DFT results

Compound & Symmetry & Functional & Electronic density of states near the Fermi level (within about 0.4 eV) [states/eV per atom] \\
\hline
monoclinic In2AgNiCu & Cm & optB88-vdW & 0.425 \\